{"formula": "CaCrMoO6", "sg": "Cm", "xc": "BLYP", "remark": "doubtful: it includes the strain energy of another functional's geometry", "energy of mixing from CaCr2O6 and CaMo2O6 in the C2/m structure [meV/atom]": -25.27}